Calculated properties

Q: What does PBEsol ΔSCF on r²SCAN+rVV10 geometries give for an N atom (bonded to 2 C and Si; one of 3 alike) of intact adsorbed SiH(NMe2)3 on clean Cu(111) surface (adsorption density 1.14 nm⁻²) (remark: not checked against measurements; the hole is probably overscreened in this small cell)?
A: The N 1s core-electron binding energy shift (ΔCEBE) from N attached to 2 C and one Si in gaseous (Me2N)3SiH, with the substrate's pre-adsorption work function φ added is -0.02 eV.

Q: What does r²SCAN ΔSCF give for the O_i–O_i pair in beta-silicon nitride (charge -2, on the N site with 3 Si at 1.73 to 1.74 Å, atom: N with 1 N at 1.45 Å and 2 Si at 1.67 to 1.90 Å, part of the defect) (remark: such values missed their lab check)?
A: The N 1s binding energy minus its site-averaged value in the defect-free lattice is -1.32 eV, the initial-state component of the N 1s XPS chemical shift, referenced to the mean of all nitrogen sites in the defect-free crystal is -1.27 eV and the final-state contribution to the N 1s core-level shift relative to the average over N sites in the perfect crystal is -0.05 eV.

Task: estimate the PBEsol ΔSCF on r²SCAN+rVV10 geometries result for an N atom (bonded to 2 C and Si, and to Ir of the surface) of intact adsorbed SiMe3(NMe2) on clean Ir(111) surface (adsorption density 0.98 nm⁻²) (remark: not checked against measurements).
Answer: N 1s BE shift from N attached to 2 C and one Si in TMSDMA vapor, after addition of the adsorbate-free substrate's work function 0.96 eV

Task: estimate the PBEsol ΔSCF on r²SCAN geometries result for N on C's site next to Si on C's site in C [Fd-3m] (charge -1, atom: N with 2 C at 1.38 Å and 1 Si at 1.62 Å, part of the defect) (remark: such values missed their lab check).
Answer: N 1s XPS chemical shift vs. N on the C site (q = +1) -6.45 eV

Q: What does r²SCAN ΔSCF on r²SCAN+rVV10 geometries give for an N atom (in C8H24N4Ta; bonded to 2 C and Ta; N-C 1.45 Å, N-Ta 2.04 Å) of reacted Ta(NMe2)5 (split into C8H24N4Ta (on Al and Ru), C2H5N (on Al and Ru) and H (on Ru)) on bare RuAl(110) (coverage 1.00 per nm²) (remark: not checked against measurements; other products may be lower; the hole is probably overscreened in this small cell; a charge-transfer final state, so the main line may lie higher)?
A: The N 1s core-level shift with respect to the mean of the nonequivalent N sites bound to 2 C and Ta in gaseous PDMAT after adding the adsorbate-free surface's work function is 0.18 eV and the final-state (screening) part of the N 1s shift (relative to N bonded to 2 C and Ta in gaseous Ta(NMe2)5, the mean over its unlike such atoms, after adding the adsorbate-free surface's work function) is -1.60 eV.

Q: What does PBEsol ΔSCF on r²SCAN+rVV10 geometries give for an N atom (bonded to 2 C and Hf) of intact adsorbed HfCp(NMe2)3 on clean monoclinic HfO2(-111) surface (adsorption density 0.76 nm⁻²) (remark: not checked against measurements)?
A: The shift in N 1s core-electron binding energy (CEBE) from N coordinated to 2 C and one Hf in an isolated HfCp(NMe2)3 molecule is -0.53 eV.

Q: What does r²SCAN ΔSCF give for the V_B–H_i pair in zinc-blende boron nitride (charge -2, atom: N with 3 B at 1.47 to 1.48 Å, 1.7 Å from the defect) (remark: such values missed their lab check)?
A: The N 1s BE shift vs. pristine crystal is -3.45 eV, the N 1s initial-state CLS vs. defect-free bulk is -3.61 eV and the final-state term of the N 1s CLS (referenced to the defect-free bulk) is 0.16 eV.

Q: What does PBEsol ΔSCF on r²SCAN+rVV10 geometries give for an N atom (in C6H19AlN3; bonded to 2 C and Al; accepting an H bond from O) of reacted Al(NMe2)3 (turned into C6H19AlN3 (with H from the slab, on O)) on α-cristobalite SiO2(101) surface with 4.9 single silanol groups per nm² (adsorption density 0.61 nm⁻²) (remark: not checked against measurements; other products may be lower)?
A: The ΔE_B(N 1s) relative to N bonded to 2 C and Al in Al(NMe2)3(g) is 0.42 eV.